According to r2SCAN with HSE06 band edges, a chlorine-for-oxygen substitution (Cl_O) in yttrium metaborate (#72) (site 8j at 0.07 0.16 0, in the growth that favours it most) has a formation energy with Fermi level in mid gap of 1.64 eV.

At the r2SCAN meta-GGA level, the (110) surface plane of L12 TiPt3 (terminated by a half layer of TiPt, with 2 Pt beneath) shows a surface energy of 2.28 J/m2.